{"compound": "Cs3NbPoS3", "space_group": "R3m, No. 160", "method": "r2SCAN shifted to the HSE06 gap + SOC", "refractive index at 589 nm (across c)": 2.27, "refractive index at 589 nm (along c)": 2.50}
{"compound": "CaAg2GeSe4", "space_group": "Pmn2_1, No. 31", "method": "r2SCAN+rVV10 shifted to the HSE06 gap", "refractive index at 589 nm (along a)": 2.82, "refractive index at 589 nm (along b)": 2.92, "refractive index at 589 nm (along c)": 2.93}
{"compound": "C10H9Cl4N3Pt", "space_group": "P2_1/m, No. 11", "method": "r2SCAN+rVV10 shifted to the HSE06 gap", "refractive index at 589 nm (at 6° from a)": 1.93, "refractive index at 589 nm (nearly perpendicular to the ab plane)": 2.16, "refractive index at 589 nm (along b)": 2.20}
{"compound": "C13H19NO5", "space_group": "P21", "method": "r2SCAN+rVV10 shifted to the HSE06 gap", "refractive index at 589 nm (at 19° from a)": 1.60, "refractive index at 589 nm (along b)": 1.64, "refractive index at 589 nm (at 14° from c)": 1.66}
{"compound": "NaYZn(SO4)3", "space_group": "R3c, No. 161", "method": "r2SCAN shifted to the HSE06 gap", "refractive index at 589 nm (across c)": 1.57, "refractive index at 589 nm (along c)": 1.58}
{"compound": "KUO2(NO3)3", "space_group": "C2/c, No. 15", "method": "r2SCAN shifted to the HSE06 gap", "refractive index at 589 nm (at 30° from a)": 1.57, "refractive index at 589 nm (along b)": 1.75, "refractive index at 589 nm (at 55° from c)": 1.75}
{"compound": "MnTe", "space_group": "P2_1/m, No. 11", "experiment": "MnTe (P63/mmc): refractive index 3.24 (in the basal plane, measured between 8 and 14 um, light propagating along c)", "method": "r2SCAN+rVV10 shifted to the HSE06 gap", "refractive index at 589 nm (at 31° from a)": 3.20, "refractive index at 589 nm (along b)": 3.51, "refractive index at 589 nm (at 41° from c)": 3.70}
{"compound": "Li3AcP2", "space_group": "P-3m1, No. 164", "method": "r2SCAN shifted to the HSE06 gap", "refractive index at 589 nm (across c)": 3.51, "refractive index at 589 nm (along c)": 3.46}
{"compound": "C22H22Cl2S2", "space_group": "P-1, No. 2", "method": "r2SCAN+rVV10 shifted to the HSE06 gap", "refractive index at 589 nm (at 48° from a)": 1.61, "refractive index at 589 nm (at 51° from b)": 2.05, "refractive index at 589 nm (at 42° from a)": 2.31}
{"compound": "Tl2CaCdCl6", "space_group": "P4mm", "method": "r2SCAN+rVV10 shifted to the HSE06 gap", "refractive index at 589 nm (across c)": 1.89, "refractive index at 589 nm (along c)": 1.88}
{"compound": "Sr2Al2O5", "space_group": "Ima2, No. 46", "method": "r2SCAN shifted to the HSE06 gap", "refractive index at 589 nm (along a)": 1.81, "refractive index at 589 nm (along b)": 1.79, "refractive index at 589 nm (along c)": 1.78}
{"compound": "Cs2Ac2NpS6", "space_group": "C2/m, No. 12", "method": "r2SCAN+rVV10 shifted to the HSE06 gap", "refractive index at 589 nm (perpendicular to the ab plane)": 2.01, "refractive index at 589 nm (along a)": 2.14, "refractive index at 589 nm (along b)": 2.15}